r²SCAN run on Al substituting for Hf in a TiN(001)/monoclinic HfO2(010)/TiN(001) stack carrying 3.7 extra O atoms per nm², 8.4 Å from the electrode's outer plane at interface 1, in the monoclinic HfO2, at a site bonded to 7 O, 9.4×10¹³ per cm² (remark: one site in one model; not checked against measurements) finished: ΔHf at the electrode Fermi level vs. fcc Al and hcp Hf = 2.69 eV